Simulation summary

1. anatase cell of 16 TiO2 units with lutetium replacing 1 of the titanium atoms and 1 H in the interstices, lowest arrangement found, stress-free, space group Pm, the ideal anatase cell's axes a ≤ b: r²SCAN+rVV10 (remark: not checked against measurements; includes local shifts around the defects) avg. Ti polar shift ∥ a 0.008 Å, avg. Ti polar shift ∥ b 0.000 Å, site-averaged Ti polar displacement δc 0.004 Å, ionic polarization P_ion (nominal charges) 0.4 μC/cm2